First-principles data

CrMn<sub>3</sub>Li<sub>2</sub>O<sub>8</sub> in C2/m, #12 by HSE06 hybrid DFT => maximum absolute local magnetic moment on Mn (atomic-sphere integration) 3.34 Bohr magnetons, maximum absolute local magnetic moment on Cr (atomic-sphere integration) 2.43 Bohr magnetons
CoSrGe in Pnma, #62 by HSE06 hybrid DFT => computed E<sub>gap</sub> 0.00 eV